Computed values

r²SCAN with hybrid band edges predicts that a-Ti0.9Zr0.1O2 on GaN (remark: a learned potential made the glass; this method missed its lab check) has a valence band offset of GaN with respect to Ti0.9Zr0.1O2 of 0.839 eV.
r²SCAN with HSE06 band edges gives Cd incorporated on the Ag sublattice in AgMoO6P [P2_1/c] (site 4e at 0.37 0.7 0.86, in the growth that favours it most) (remark: further charges may be stable) an E_form (EF at midgap) of 0.14 eV.
HSE06 hybrid DFT predicts that Mn3CoMgO8 [Cm] has a calculated lowest direct bandgap of 1.91 eV.
r2SCAN meta-GGA predicts that CuTe on CdSe(10-10) has an interfacial energy γ of 0.37 J/m².
r²SCAN+rVV10 predicts that AuCs3Po [P6_3/m] has an EFG tensor eigenvalue Vzz for Au of -53.5 ×10²¹ V/m² and an electric field gradient asymmetry η at the gold nucleus of 0.00.
r²SCAN+U gives WEuRa2O6 [Fm-3m] a magnetic Curie temperature of 6.3 K, a MFA critical temperature Tc of 7.5 K, a ΘCW of 7.5 K, a spin wave (SW) bandwidth WSW of 0.67 meV, a spin-wave stiffness coefficient of 4.2 meV Å² and an exchange stiffness of 0.07 pJ/m.
r2SCAN meta-GGA predicts that the 193Ir Mössbauer effect in Ga4Ir2CoCa [R-3m] has a quadrupole splitting ΔEQ of Ir of -0.35 mm/s, an EFG tensor eigenvalue Vzz for Ir of -2.05 ×10²¹ V/m² and an electric field gradient asymmetry η at the iridium nucleus of 0.78.
r²SCAN+rVV10 with HSE06 band edges predicts that the cubic AlP(110)/cubic PbS(100) interface (remark: this method missed its lab check) has a conduction band offset of AlP with respect to PbS of 1.40 eV.